{"formula": "Sr4Sc2O6Te", "sg": "I4/mmm", "xc": "HSE06 hybrid DFT", "calculated E_gap [eV]": 3.0}
{"formula": "TaPd3", "sg": "P6_3/mmc", "case": "(20-21) surface", "xc": "r2SCAN meta-GGA", "electron work function [eV]": 4.9}
{"formula": "lithium niobate-type magnesium metagermanate", "case": "(11-20) surface, against: InP", "xc": "band alignment (HSE06, as a correction to r2SCAN+rVV10)", "E_CBM − E_CBM(InP) for the most stable facet in HSE06 [eV]": -0.13, "VBO for holes coming from InP (HSE06, most stable face) [eV]": 3.39, "lower of the HSE06 electron and hole injection barriers from InP [eV]": -0.13}
{"formula": "CsLa3P2Se2", "sg": "R-3m", "case": "(0001) surface", "xc": "r2SCAN meta-GGA", "ionization potential [eV]": 1.5}